Calculated properties

We ran PBEsol on TlKS in P3m1, trigonal and found that its volume is 30.7 Å³/atom.

We ran vdW-DF-cx on YCoAl2 in Cmcm and found that its electronic density of states near the Fermi level (within about 0.2 eV) is 0.779 states/eV per atom.

When ordered TlGaS1.5Te0.5 in P3m1, trigonal (at 0.5 gigapascals) is calculated with r²SCAN+D3(BJ), the lowest ω_opt(Γ) (< 0 if imaginary) is 18.82 1/cm.

When M-yttrium tantalate (+2% uniaxial strain parallel to [100]) is calculated with PBEsol, the strain energy E_s is 2.818 meV per atom and the uniaxial stress (tension positive) is 3.602 GPa.

We ran HSE06 on LiYNa2I5Br in P1, triclinic and found that its theoretical band-gap energy is 4.41 eV.

When Cu2MoMg in P4/mmm, tetragonal is calculated with PBEsol (remark: doubtful), the resistivity ρ at 300 K is 12.2 uOhm cm.

When ordered Cd0.2Hg0.4Zn0.4Se in I-4m2, tetragonal ((001)-plane biaxial strain: -2%) is calculated with r2SCAN, the volume is 26.1 Å³/atom.

When HfCdCu2Se2Te2 in Fmm2, orthorhombic ((001)-plane biaxial strain: -0.5%) is calculated with r2SCAN (remark: doubtful), the average ε_∞ is 9.066 and the directionally averaged long-wavelength refractive index is 3.011.

When NaYO2 in P63/mmc (+2% uniaxial strain along [11-20], other dimensions held) is calculated with DSH, the theoretical lowest direct band-gap energy E_dir is 7.130 eV.

When AgTa8 in I4/mmm, tetragonal is calculated with PBEsol, the electronic density of states near the Fermi level (within about 0.2 eV) is 0.880 states/eV per atom, the Hill shear modulus is 64.87 GPa, the E_VRH is 175.7 GPa, the elastic stiffness constant C11 is 253.9 GPa, the elastic stiffness constant C12 is 187.3 GPa and the elastic stiffness constant C13 is 164.4 GPa.

When RhAuMg2 in Fm-3m, cubic (using the Mg2AuAg cell parameters) is calculated with HSEsol+SOC, the theoretical band-gap energy is 0.00 eV.

When ordered Mg0.5Cd0.25Hg0.25S0.5Se0.5 in Pmm2, orthorhombic ((010)-plane biaxial strain: +1.5%) is calculated with HSE06, the theoretical band-gap energy is 2.04 eV.